Computed values

1. Li7N2Cl (Cmmm): r²SCANh volume per atom 12.6 Å³ per atom
2. Sr4Mn4O11 (Amm2): r²SCAN+U volume per atom 12.6 Å³ per atom
3. Mn2NiCuSb2 (P-4m2): PBE volume per atom 18.1 Å³ per atom
4. Co4PtP (P3m1): r²SCAN volume per atom 11.7 Å³ per atom